We ran optB86b-vdW on r2SCAN geometries on the Fe_Al defect in PtAl2 (platinum dialuminide) (space group No. 225) (remark: not checked against measurements) and found that its solution energy of Fe relative to bulk Fe and bulk Al is 1.82 eV.
When the W_Si defect in IrSi (iridium monosilicide) (space group No. 62) (element-rich limits at μi = μi(pure element) or where a vacancy formation energy reaches zero, other compounds neglected) is calculated with PBEsol on r2SCAN geometries (remark: not checked against measurements), the W impurity formation energy in the Ir-rich limit, referenced to bulk W is 1.28 eV and the W impurity formation energy in the Si-rich limit, referenced to bulk W is 2.74 eV.
When the Re_Ti defect in TiAl3 (titanium trialuminide) (space group No. 139) (element-rich limits at μi = μi(pure element) or where a vacancy formation energy reaches zero, other compounds neglected) is calculated with RPBE on r2SCAN geometries (remark: not checked against measurements), the Re impurity formation energy in the Ti-rich limit, referenced to bulk Re is 0.58 eV and the Re impurity formation energy in the Al-rich limit, referenced to bulk Re is -0.98 eV.
When platinum interstitial in amorphous Al2O3 (charge state -1, EF at midgap, averaged over the lowest-energy site of each cell) is calculated with r2SCAN (remark: not checked against measurements; a learned potential made the glass), the formation energy in the Pt-rich limit (bulk Pt reference) is 3.93 eV and the solution energy relative to an isolated Pt atom is -1.74 eV.
When an extra Ni atom in organosilicate glass (SiCOH) with one methyl group to each Si (charge +1, Fermi level at mid-gap, mean over cells' lowest sites) is calculated with PBEsol on r2SCAN geometries (remark: not checked against measurements; the glass is a bond-switching model), the formation energy in the Ni-rich limit (bulk Ni reference) is 3.21 eV and the solution energy relative to an isolated Ni atom is -2.25 eV.
We ran r2SCAN on phosphorus trapped by the aluminum vacancy in AuAl2 (purple plague) (space group No. 225) (P adjacent to 4 Au and 6 Al, including the cost of creating the Al vacancy, relative to gas-phase P2 and pure aluminum) (remark: not checked against measurements) and found that its solution energy without ZPE correction is 0.36 eV and its heat of solution with zero-point correction is 0.38 eV.
When interstitial O in NbSi2 (space group P6222) (most stable site, O next to 2 Si, O taken from H2O with release of H2) is calculated with RPBE on rescaled r2SCAN geometries (remark: not checked against measurements), the solution energy without ZPE correction is 2.51 eV and the energy of dissolution (r2SCAN ZPVE included) is 2.30 eV.
We ran optB86b-vdW on r2SCAN geometries on the In_Si defect in Ti5Si3 (pentatitanium trisilicide) (space group No. 193) (element-rich limits at μi = μi(pure element) or where a vacancy formation energy reaches zero, other compounds neglected) (remark: not checked against measurements) and found that its In impurity formation energy in the Ti-rich limit, referenced to bulk In is 0.21 eV and its In impurity formation energy in the Si-rich limit, referenced to bulk In is 2.28 eV.
We ran r2SCAN on La on Mo's site in MoN (space group Pnma) (rich limits set by the pure elements or spontaneous vacancies, ignoring other compounds) (remark: not checked against measurements; the perfect host can distort, which makes this less sure) and found that its La impurity formation energy in the Mo-rich limit, referenced to bulk La is 1.93 eV and its La impurity formation energy in the N-rich limit, referenced to bulk La is 0.91 eV.
We ran r2SCAN on titanium interstitial in amorphous Al3O3N (charge state +3, EF at midgap, averaged over the lowest-energy site of each cell) (remark: not checked against measurements; a learned potential made the glass; the glass settled further in some cells) and found that its formation energy in the Ti-rich limit (bulk Ti reference) is -0.03 eV and its solution energy relative to an isolated Ti atom is -4.68 eV.
We ran r2SCAN on interstitial Cr in TaC (space group Fm-3m) (remark: not checked against measurements) and found that its Cr defect formation energy (reference: elemental bulk Cr) is 7.33 eV.
We ran RPBE on r2SCAN geometries on the Sb_Ti defect in TiC (titanium carbide) (space group No. 225) (remark: not checked against measurements) and found that its solution energy of Sb relative to bulk Sb and bulk Ti is 6.84 eV.
We ran RPBE on r2SCAN geometries on the K_Si defect in Ni2Si (dinickel silicide) (space group No. 62) (remark: not checked against measurements) and found that its solution energy of K relative to bulk K and bulk Si is 5.93 eV.
We ran r2SCAN on oxygen trapped by the nitrogen vacancy in WN (tungsten mononitride) (space group No. 221) (O neighboring 4 W, incl. N vacancy formation, μ_O from H2O with H2 as product, μ_N from pure N) (remark: not checked against measurements) and found that its solution energy without ZPE correction is 0.30 eV and its heat of solution with zero-point correction is 0.08 eV.
When tin interstitial in amorphous HfO2 (charge 0 e, most stable site in each amorphous cell, cell-averaged) is calculated with DD-PBE0 on r2SCAN geometries (remark: not checked against measurements; a learned potential made the glass; the glass settled further in some cells), the solution energy relative to an isolated Sn atom is -0.35 eV.
We ran RPBE on r2SCAN geometries on Cd on Si's site in TiSi (space group Pnma) (rich limits set by the pure elements or spontaneous vacancies, ignoring other compounds) (remark: not checked against measurements) and found that its Cd impurity formation energy in the Ti-rich limit, referenced to bulk Cd is 1.14 eV and its Cd impurity formation energy in the Si-rich limit, referenced to bulk Cd is 2.62 eV.
We ran PBEsol on r2SCAN geometries on an extra W atom in amorphous W36Si14N50 (relaxed from the largest voids, mean over sites) (remark: not checked against measurements; a learned potential made the glass; an estimate, as the glass settled further at some sites) and found that its formation energy in the W-rich limit (bulk W reference) is 0.34 eV.
When a-SiO2 of ordinary density, built by bond switching, containing one interstitial Ir atom (charge state +1, EF at midgap, averaged over the lowest-energy site of each cell) is calculated with PBEsol on r2SCAN geometries (remark: not checked against measurements; the glass is a bond-switching model), the formation energy in the Ir-rich limit (bulk Ir reference) is 5.82 eV and the solution energy relative to an isolated Ir atom is -2.56 eV.
When Li on Ta's site in TaN (space group P-6m2) is calculated with RPBE on r2SCAN geometries (remark: not checked against measurements; a structure wasn't relaxed in its final electronic state), the solution energy of Li relative to bulk Li and bulk Ta is 1.92 eV.
We ran PBEsol on r2SCAN geometries on the In_i defect in MoP (molybdenum phosphide) (space group No. 187) (remark: not checked against measurements; it pushes an atom of P off its site) and found that its In defect formation energy (reference: elemental bulk In) is 7.71 eV.
When gallium interstitial in amorphous W2C (initially placed in the largest voids and relaxed, averaged over sites) is calculated with PBEsol on r2SCAN geometries (remark: not checked against measurements; a learned potential made the glass; an estimate, as the glass settled further at some sites), the formation energy in the Ga-rich limit (bulk Ga reference) is 0.82 eV.
We ran DD-PBE0 on r2SCAN geometries on nickel interstitial in amorphous ZrO2 (charge state +3, EF at midgap, averaged over the lowest-energy site of each cell) (remark: not checked against measurements; a learned potential made the glass) and found that its solution energy relative to an isolated Ni atom is -2.76 eV.
When nickel interstitial in amorphous LaAlO3 (charge state +3, EF at midgap, averaged over the lowest-energy site of each cell) is calculated with PBEsol on r2SCAN geometries (remark: not checked against measurements; a learned potential made the glass), the formation energy in the Ni-rich limit (bulk Ni reference) is 2.98 eV and the solution energy relative to an isolated Ni atom is -2.48 eV.
When one HCl molecule in TiSi2O6 glass (lowest-energy site in one cell, centered 2.75 Å from the nearest atom of the pristine glass, shortest contact H–O 1.65 Å) is calculated with r2SCAN+rVV10 (remark: not checked against measurements; a learned potential made the glass; bonds of the glass change; for the intact gas, which may also react with the glass), the gas insertion energy E_ins (w.r.t. the free gas, negative for binding) is -0.53 eV and the ΔZPE of dissolution is 0.06 eV.